Simulation summary

monoclinic La$_{5}$Mg$_{6}$Sr (C2/m, monoclinic), neutral lanthanum vacancy defect (site 2 of 3), simulation box of 24 atoms; r2SCAN+SOC; density of states within about 0.4 eV of the Fermi energy: 1.088 states/eV per atom